NbTaAs4 (space group Cm) / MACE-MPA-0 (machine-learned potential) / B_0 144 GPa
PbSn3O8 (space group Cmmm) / SevenNet-0 (machine-learned potential) / B_0 151 GPa
GaInPAs (space group Pmm2) / PBEsol / B_0 68 GPa
Fe3CoPdNi (space group Amm2) / EAM (force field) / B_0 146 GPa
Ni2CoMn (space group Pmmm) / PET-OMat-S (machine-learned potential) (remark: not the ground state) / B_0 157 GPa
MgCd4Se5 (space group R3m) / PBE / B_0 45 GPa
PdPtSi2 (space group P2_1/m) / PET-MAD-S 1.6 (machine-learned potential) / B_0 157 GPa
ZB InP / PBEsol / B_0 68 GPa [lab value: bulk modulus 72.5 GPa]
Rb2FCl (space group P4/mbm) / PBE / B_0 14 GPa
Al3Ga2InP6 (space group Cm) / PET-MAD-S 1.6 (machine-learned potential) / B_0 76 GPa
Y2Sc3AlN6 (space group Pmmm) / PBE / B_0 182 GPa
GeSb2Se2Te2 (space group R-3m) / PBEsol / B_0 57 GPa
Sc6InGaN8 (space group Immm) / LDA / B_0 222 GPa
rock-salt TiC / r2SCAN / B_0 263 GPa [lab value: bulk modulus 240 GPa]
In2SeS (space group R3m) / SevenNet-0+D3(BJ) (machine-learned potential) / B_0 29 GPa
Ga4InP5 (space group R3m) / MACE-MPA-0 (machine-learned potential) / B_0 76 GPa